Calculations on the gas-phase fragmentation of GaOBr⁺ to O⁺ and neutral GaBr with ωB97M-V//ωB97X-D3(BJ) (remark: not checked against measurements) yield a D(0 K) of 6.92 eV. With transition-state theory on r²SCAN+rVV10, we obtain for H2O adsorbed on a full inhibitor layer of (diethylamino)trimethylsilane (bound by SiMe3(NEt2) + H* → SiC3H9* + C4H11N; 2.5 per nm²) on OH-terminated amorphous HfO2 (6.7 OH nm⁻²) (surface cell area 1.19 nm²) (remark: this method missed its lab check on layers' densities and losses; one patch of a glass that a learned potential made) an activation energy for molecular desorption from the Arrhenius equation at 250 °C of 0.71 eV, a log10 of the prefactor of molecular desorption in s⁻¹ at 250 °C of 15.9, a log10(k_des/s⁻¹) for molecular desorption at 150 °C of 7.5, a log10(k_des/s⁻¹) for molecular desorption at 250 °C of 9.1, a log10(k_des/s⁻¹) for molecular desorption at 350 °C of 10.2 and a log10(k_des/s⁻¹) for molecular desorption at 450 °C of 10.9. With DFT-LDA, we obtain for anatase TiO2 with 2 In for Ti and 2 interstitial H in 8 formula units (lowest arrangement found, stress-free, space group P1, the ideal anatase cell's axes a ≤ b, single domain at 0 K and fixed strain) (remark: the same calculation in r2SCAN+rVV10 missed its lab check) a ΔD/(ε0 ΔE) along b between E = ±1 MV/cm of 48.5, a polarization change ΔP along b under a field of 1 MV/cm applied in the stiffer sense of 4.17 μC cm⁻², a stored energy density ∫E dP from 0 to 1 MV/cm along b, on the stiffer side of the P–E curve of 2.06 J/cm³, a P(1 MV/cm) − P(0) along the softer sense of b of 4.23 μC cm⁻² and a stored energy density at 1 MV/cm along the b axis for the softer field polarity of 2.09 J/cm³. With HISS, we obtain for F_O in low-density a-InGaZnO4 (5.24 g/cm³) (on a threefold-coordinated O site with Ga (1.84, 1.84 Å) and Zn (2.04 Å) neighbors in the pristine host) (remark: a learned potential made the glass; not checked against measurements; one site in one model) a V_O filling energy per ½F2 (charge 0 vacant, +1 occupied, εF at the CBM, negative if energy is released) of -3.78 eV and a V_O filling energy per ½F2 (charge +2 vacant, +1 occupied, εF at the CBM, negative if energy is released) of -5.26 eV. With r²SCAN-D4//ωB97X-D3(BJ), we obtain for the gas-phase dissociation Rh(NH2)(OAc)2 → Rh(OAc)2 + NH2 (remark: not checked against measurements) a bond dissociation energy at 0 K of 2.07 eV. Calculations on gaseous [FeBr2]2 with ωB97M-V//PBE0-D3(BJ) (remark: spin-contaminated; a ground state's spin is unsure) yield a multiplicity of the most stable spin state of 1. With PBE0-D3(BJ)//ωB97X-D3(BJ), we obtain for the gas-phase ion-pair formation e⁻ + Mo(MeCp)(NO) → Mo(MeCp)⁺ + NO⁻ + e⁻ (remark: not checked against measurements; a ground state's spin is unsure) a thermochemical threshold at 0 K of 8.95 eV. Calculations on a surface F atom (bonded to Al; 1.0 Å above the adsorbate-free surface's top heavy atom) beside intact adsorbed BF3 on F/a-Al2O3 at 7.2 F atoms nm⁻² (surface coverage 0.90 nm⁻²) with r²SCAN on r²SCAN+rVV10 geometries (remark: one small patch, and a learned potential made the glass; the surface is metastable, as it has a lower form; a bond of the surface opens) yield a net Bader charge of the fluorine atom in the ground state of -0.84 e and a F Bader charge (core-hole state, incl. hole charge) of 0.03 e. Calculations on a C atom (in a molecule with no bond to the surface; bonded to O and Mo; one of 6 alike) of intact adsorbed Mo(CO)6 on amorphous SiO2 with 4.1 OH per nm² (coverage 0.69 per nm²) with r²SCAN ΔSCF on r²SCAN+rVV10 geometries (remark: not checked against measurements; one small patch, and a learned potential made the glass; the surface is metastable, as it has a lower form) yield a core-level C 1s binding-energy shift (relative to C bonded to O and Mo in gaseous hexacarbonylmolybdenum) of -0.60 eV, an initial-state part of the C 1s shift (relative to C bonded to O and Mo in gaseous hexacarbonylmolybdenum) of 0.04 eV and a final-state (screening) part of the C 1s shift (relative to C bonded to O and Mo in gaseous hexacarbonylmolybdenum) of -0.64 eV. With r²SCAN+rVV10//rev-vdW-DF2, we obtain for AlH3I on Al-terminated θ-CuAl2(001) (remark: the same calculation in rev-vdW-DF2 missed its lab check) a formation energy relative to Al(s), HI(g) and H2(g) of -2.67 eV. Calculations on the gas-phase formation of CrH(O)2Cl and AlH2Cl from CrO2Cl2 and AlH3 via ligand exchange with r²SCAN-D4//ωB97X-D3(BJ) (remark: not checked against measurements) yield an activation enthalpy at 298 K relative to the separated reactants on the singlet surface of -23.2 kJ mol⁻¹. Calculations on IrCl(CO)2(ads) → IrCl(CO)(ads) + CO(ads) on IrSi(011) with Si termination, axes b < a < c with RPBE//rev-vdW-DF2 (remark: this method puts whole depositions too far uphill) yield an energy of reaction with all species adsorbed separately of 0.40 eV. Calculations on the fcc Ir(111)–fcc Ir(111) contact with a bcc Ta(110) interlayer 2 monolayers thick (layers named in order from the bottom, domain matching 6:5:6 in surface cells, strain within 0.9%, close-packed rows offset in azimuth by 19° then 19° relative to the preceding layer, one lead twinned relative to the other) with r²SCAN (remark: this method missed its lab check; an idealized interface) yield a Wad of the Ta/upper Ir interface of 5.83 J m-2. With B2GP-PLYP-D3(BJ)//ωB97X-D3(BJ), we obtain for dissociative electron attachment to gas-phase FeBr(CO)3 producing FeBr(CO)2⁻ and CO (remark: not checked against measurements; the double hybrid and the other functionals disagree; a ground state's spin is unsure) a thermochemical threshold at 0 K of -0.48 eV. Calculations on HfF4 + SiH4 → Hf(SiH3)F3 + HF (silylation, gas phase) with ωB97X-D3(BJ) yield a new Hf–Si bond length in the first product of 2.71 Å, a Mayer bond index for the Hf-Si bond formed in the first product of 0.93, a Hirshfeld partial charge on the Hf atom of the first product of 0.89 e, a r_H–F (new bond in product 2) of 0.93 Å and a Mayer bond order (MBO) of the newly formed H–F bond in the second product of 0.97. Calculations on cation-anion co-doped m-HfO2 (P21/c), La on 6.25% of cation sites, F on 3.12% of anion sites (0 GPa, Hf30La2O62F2 quasirandom supercell, single configuration) with HSE (remark: not checked against measurements) yield a smallest of the three pseudocubic lattice parameters of 5.185 Å, a second-longest pseudocubic lattice parameter of 5.198 Å and a max(apc, bpc, cpc) of 5.353 Å. With PBE0-D3(BJ)/SMD//B3LYP-D4, we obtain for the H3O⁺-assisted cleavage of the Si–N bond of Si(NHSiH3)F2-NHSiH3 (a Si3N4 model cluster) by HF in water (explicit solvation by 3 extra waters, 1 molar etchant in preassociated form, associative channel) (remark: this method missed its lab check; ωB97M-V's Si-N barriers are far below those from measured etch rates) a maximum Gibbs energy rise from the reactants or any minimum to a later transition state at 25 °C of 48.3 kJ mol⁻¹ and a log10 of the per-bond transition state theory rate in s⁻¹ at 25 °C with 1 M preformed etchant complex of 4.3. With PBEsol + defect scattering theory, we obtain for off-center N on Si's site in ZrSi2 in Cmcm (the 4c Si site whose nearest neighbor is Si at 2.60 Å) (remark: not checked against measurements) a Tr(Δρ0)/(3c) (c → 0) of 51.8 μΩ cm per at.%. Calculations on the reaction O-H* + Ru(EtCp)2 → O-Ru(EtCp)* + EtCpH (Ru(EtCp)2 = bis(ethylcyclopentadienyl)ruthenium) at a full inhibitor layer of butanal (bound by butanal + H* → C4H9O*; 3.0 per nm²) on hydroxylated monoclinic ZrO2(-111), with 4.5 bridging OH per nm² (1.33 nm² cell, gas at 10 Pa) with transition-state theory on ωB97M-V//r²SCAN+rVV10 (remark: not checked against measurements; from a constrained structure, not a true saddle; the final products' energy is unknown; with estimated vibrations) yield a log10 of the site-normalized net reaction rate in s⁻¹ at 150 °C, with competing channels neglected of -43.1, a log10 of the site-normalized net reaction rate in s⁻¹ at 250 °C, with competing channels neglected of -35.2 and a log10 of the site-normalized net reaction rate in s⁻¹ at 350 °C, with competing channels neglected of -29.9. With scalar-relativistic r²SCAN, we obtain for the F + Ar system (two neutral atoms in free space) (spin treatment: unrestricted, state: lowest found) a 2M_S at R = 1.5 Å of 1, a 2M_S at R = 1.6 Å of 1, a 2M_S at R = 1.8 Å of 1, a 2M_S at R = 2 Å of 1, a 2M_S at R = 2.2 Å of 1 and a 2M_S at R = 2.4 Å of 1. With transition-state theory on r²SCAN+rVV10, we obtain for (2,4-dimethylpentadienyl)(ethylcyclopentadienyl)ruthenium adsorbed on a full inhibitor layer of bis(dimethylamino)dimethylsilane (bound by SiMe2(NMe2)2 → SiC4H12N* + C2H6N*; 1.1 per nm²) on clean TiN(100) (surface cell area 1.78 nm²) (remark: not checked against measurements; its electronic state is in doubt; with estimated vibrations) an activation energy for molecular desorption from the Arrhenius equation at 250 °C of 0.63 eV, a log10 of the prefactor of molecular desorption in s⁻¹ at 250 °C of 18.9, a log10(k_des/s⁻¹) for molecular desorption at 150 °C of 11.4 and a log10(k_des/s⁻¹) for molecular desorption at 250 °C of 12.8. With PBE0-D3(BJ)//ωB97X-D3(BJ), we obtain for the gas-phase electron-impact dissociative ionization SnBrI + e⁻ → Br⁺ + SnI + 2e⁻ (remark: not checked against measurements) a thermochemical threshold at 0 K of 15.05 eV. Calculations on the gas-phase reaction Nb(OMe)5 → NbH(OMe)4 + HCHO with PBE0-D3(BJ) yield an absolute wavenumber of the transition state's imaginary normal mode of 249 cm⁻¹, an internuclear distance of the partially broken C-H bond in the activated complex of 2.360 Å, an internuclear distance of the partially broken Nb-O bond in the activated complex of 2.590 Å and a d(Nb-H) of the forming bond in the transition state of 1.817 Å. With transition-state theory on r²SCAN+rVV10, we obtain for MoCl5 adsorbed on a full inhibitor layer of hexanethiol (bound by HexSH → C6H13* + S* + ½ H2; 2.6 per nm²) on bare Mo(110) surface (1.54 nm² supercell, gas pressure 10 Pa) (remark: not checked against measurements; the adsorbed precursor is ionized, so this holds only at about one per cell; with estimated vibrations) a log10 of the equilibrium fractional coverage by the intact molecule at 400 °C, ignoring reactions of 0.0. With r²SCAN, we obtain for the Ge–vacancy pair moving on the C sublattice in cubic diamond (C) (path: the lowest for long-range travel, charge -2) (remark: this method missed its lab check) a migration volume (positive if pressure raises the barrier) of 5.4 Å3, a strain derivative of the migration barrier for biaxial strain in the (001) plane (tensile positive), minimum over orientations of -456 meV/%, a highest slope of migration energy vs. tensile biaxial strain in the (001) plane among hop orientations of 96 meV/%, a minimum strain derivative of the migration barrier over orientations, uniaxial stress along [110] (tensile strain positive) of -225 meV/% and a maximum strain derivative of the migration barrier over orientations, uniaxial stress along [110] (tensile strain positive) of 285 meV/%. Calculations on an O atom (bonded to 1 In and 3 Zn at 1.91 to 2.15 Å) in amorphous In-Zn mixed oxide with a molar In-to-Zn ratio of 1:3 (undefected host, quenched structure no. 1) with r²SCAN with semicore states (remark: such values missed their lab check; a learned potential made the glass) yield a ¹⁷O quadrupole coupling constant (C_Q) of 2.78 MHz. Calculations on antisite mixing between the sublattices of hexagonal Si2 V1 in P6222 (degree of long-range order η = 0.90, 1 for perfect order, 0 for a random alloy) with r²SCAN on PBEsol geometries yield an approx. V share of PDOS(EF) of 91 % and an approx. Si share of PDOS(EF) of 9 %. Calculations on dissociation of adsorbed AlFI into adsorbed AlF and an adsorbed I atom on Al-terminated γ-TiAl(110) with RPBE//rev-vdW-DF2 (remark: this method puts whole depositions too far uphill) yield an energy of reaction with all species adsorbed separately of 0.25 eV. Calculations on In-doped rocksalt Ga0.75Sc0.25N with 2.08% of the cation sites substituted (0 GPa, Ga35Sc12InN48 quasirandom supercell, single configuration) with r²SCAN+rVV10 (remark: this method missed its lab check) yield an energy difference from the wurtzite phase, E − E_wurtzite of 468.5 meV per formula unit. With ωB97M-V//ωB97X-D3(BJ), we obtain for gaseous TeI2 (name: tellurium diiodide) (remark: not checked against measurements) an ionization energy without geometry relaxation of 8.23 eV, an AIE of 8.25 eV and an EA_adiab of 2.64 eV. With HSE06 (relaxed in HSE06), we obtain for H interstitial in amorphous In-Ga-Zn-O (In:Ga:Zn = 1:2:1) (171-atom model no. 7, EF = E_CBM, chemical potential from ½H2) (remark: a learned potential made the glass; not checked against measurements) an E_f at the most stable site (q = +1) of -0.67 eV and a ΔEf(q = -1) at the lowest-energy site, with q = -1 limited to the hydride of 0.33 eV. With ωB97M-V//ωB97X-D3(BJ), we obtain for the gas-phase dissociation TaCl4(NEt2)⁺ → TaCl3(NEt2) + Cl⁺ (remark: not checked against measurements; the ion is at best metastable) a D(0 K) of 8.32 eV.